Computed values

Calculations on ZnTe, doped with 10^17.5 cm⁻³ P and 10^17.5 cm⁻³ S, grown at 700 °C with anion share 0.5 with VASP (PBEsol) yield a log10 of the holes per cm³ of 18.02, an acceptor level of 0.0447 eV and a supersaturation of -0.542 eV.

With DFT-r2SCAN, we obtain for a neutral N vacancy in Li7Sr2CuN4 in Imm2 (N-rich) a defect formation energy of 2.40 eV.

With HSE06+D3, we obtain for Si3As2I3 in P312 a net moment of 0.00 μB per atom.

Calculations on a crystal of GaAs with magnesium doping of 10^17.6 per cm³, thermally annealed at 550 °C following 720 °C growth at anion share 0.5 under hydrogen at 10^−1 bar with VASP (PBEsol with hybrid band edges) yield a log10 of the holes per cm³ of 17.55, an acceptor level of 0.0203 eV, a log10 of the compensating charge per cm³ of 13.56 and a supersaturation of -0.311 eV.

With DFT-r2SCAN, we obtain for Ba2BiO6Y in R-3 a net moment of 0.00 μB per atom.

In the lab, TlI (Cmcm) shows a formation enthalpy of -123.8 kJ/mol (298 K). With r2SCAN+rVV10, we obtain for CsCl-type TlI in Pm-3m an energy of formation of -0.71 eV per atom.

Calculations on BaMgNa2O8V2 in P-3m1 with DFT-r2SCAN yield a net moment of 0.00 μB per atom.

With VASP (PBEsol with hybrid band edges), we obtain for GaSe grown at 650 °C (anion share 1) with Cd at a doping level of 10^17.8 cm⁻³ a log10 of the holes per cm³ of 16.61, a log10 of the compensating charge per cm³ of 17.05, a log10 of the solubility per cm³ of 16.83 and a supersaturation of 0.328 eV.

Calculations on CdF6SnZn in P-421m with DFT-r2SCAN yield an energy above competing phases of 58 meV/atom.

With DFT-r2SCAN, we obtain for Pt7Th2U in I4/mmm a density of 17.37 g/cm³, an energy above competing phases of 10 meV/atom, a cohesive energy of 6.85 eV/atom and a states at Fermi level of 0.30 per eV per atom.

With r2SCAN+rVV10, we obtain for BiCa2Na3O6 in Fddd a density of 4.77 g/cm³, an energy above competing phases of -30 meV/atom and a cohesive energy of 4.46 eV/atom.

Calculations on the neutral V_Se defect in CuSe2Y in P2/m with DFT-r2SCAN yield a change of the net moment by a vacancy of 0.00 μB.

With DFT-r2SCAN, we obtain for PaPd3B in Pm-3m (no spin) an energy of formation of -0.25 eV per atom.

With DFT-r2SCAN, we obtain for Al4HNi5Si6 in P1 (no spin) an energy of formation of -0.43 eV per atom.

With DFT-r2SCAN, we obtain for Ac2O2(SO4) in C2/c a volume of 15.1 Å³ per atom.

Calculations on a (401)-oriented BaK2Te2 surface in C2/m with r2SCAN+rVV10 (remark: perhaps lowered by a distortion) yield a surface energy of 0.22 J/m².

Calculations on B2Pt3Th in P6/mmm with r2SCAN+rVV10 yield a volume of 14.6 Å³ per atom.

With DFT-r2SCAN, we obtain for As2Cs3LaO7 in P3m1 a density of 4.86 g/cm³ and a cohesive energy of 4.62 eV/atom.

Calculations on a crystal of GaAs with zinc doping of 10^18.75 per cm³, thermally annealed at 350 °C following 550 °C growth at anion share 0.5 under hydrogen at 10^−3.5 bar with VASP (PBEsol with hybrid band edges) yield a log10 of the holes per cm³ of 18.75, a log10 of the compensating charge per cm³ of 14.41 and a supersaturation of -0.184 eV.

Calculations on Cu3Gd2Sn6 in I4mm with DFT-r2SCAN yield an energy of formation of -0.34 eV per atom.

Calculations on I6K3Y in R3 with r2SCAN+rVV10 yield an energy of formation of -1.65 eV per atom.

As measured, Ag0.5In0.5ZnS2 (alloy) has an optical gap of 1.95 eV (solid solution of ZnS and AgInS2). With DFT-HSE06, we obtain for AgInS4Zn2 in I-4 a calculated band gap of 2.14 eV.

With HSE (33% exact exchange) with PBEsol spin-orbit shift, we obtain for a crystal of ZnTe with arsenic doping of 10^18.3 per cm³, thermally annealed at 500 °C following 1000 °C growth at anion share 0.45 under hydrogen at 10^−1 bar an acceptor level of 0.0481 eV.

Calculations on GeSbTi in P4/nmm with DFT-r2SCAN yield an energy of formation of -0.45 eV per atom.

Calculations on CuNiY2 in Pm-3m with DFT-r2SCAN yield a density of 6.25 g/cm³, an energy above competing phases of 48 meV/atom, a cohesive energy of 4.46 eV/atom and a states at Fermi level of 0.74 per eV per atom.

Calculations on the (103) surface of ZrNbGe in Pnma with DFT-r2SCAN yield a work function of 4.01 eV.

With DFT-r2SCAN, we obtain for CdHg3 in P63/m an energy of formation of 0.02 eV per atom.

Calculations on CoCuSnTi in F-43m with DFT-r2SCAN yield a largest atomic moment of 0.90 μB and a magnetisation of 0.00 T.

Calculations on NaNi3O6 in C2/m (element: Ni) with PBEsol+U+V yield a mean U by linear response of 9.77 eV, a mean V to the ligands by linear response of 1.36 eV and a d share of the valence-band top by PBEsol+U+V of 13 %.

Calculations on GaSb, doped with 10^19.65 cm⁻³ Be, grown at 700 °C with anion share 0.73 with our DFT code (r2SCAN) (remark: in holes, at the solubility limit) yield a log10 of the doping limit per cm³ of 20.54.

With r2SCAN+rVV10, we obtain for B2O6PoSr in R-3 a net moment of 0.00 μB per atom.

Calculations on Cs2Na6Pd in P-3m1 with r2SCAN+rVV10 yield a volume of 46.9 Å³ per atom.